Task: estimate the DFT-r2SCAN result for 1.4×10²¹ cm⁻³ Se-doped GaAlAs<sub>2</sub> (P-4m2 host, As-site dopant fraction 6.25%) (atomically ordered alloy, neutral dopants on a regular lattice, r2SCAN cell of the dopant-free crystal, SOC off) (remark: not checked against measurements; the sampled k-points may miss some valleys).
Answer: E<sub>F</sub> relative to the CB edge 0.535 eV

Q: What does TASK on r²SCAN geometries give for InSb (F-43m) with Te on 1.56% of the Sb sites (2.3×10²⁰ cm⁻³) (periodic array of neutral dopants, at the undoped r2SCAN+rVV10 lattice, no spin-orbit coupling) (remark: not checked against measurements; the sampled k-points may miss some valleys)?
A: The Fermi level relative to the conduction band minimum of the undoped host at the same electron concentration with a jellium background is 0.898 eV.